Computed values

| Compound | Space group | Method | Energy of mixing from NaSr2AcTe4 and NaSr2AcSe4 in the P2/m structure [meV/atom] |
|---|---|---|---|
| NaSr2AcTe3Se | Pm | DFT (LDA) | 3.266 |